CaAg2SeTe [P3m1]
functional: PBEsol
Θ_D (elastic): 205.0 K

orthorhombic KCaClBr2 [Cmcm, No. 63]
functional: HSE06
Θ_D (elastic): 198.2 K

monoclinic LiPbCl3 [Pm, No. 6]
functional: PBEsol
Θ_D (elastic): 135.1 K
reciprocal of the direction-averaged inverse hole effective mass: 2.798 m_e

Zn2Y [P6/mmm]
functional: PBEsol
Θ_D (elastic): 325.4 K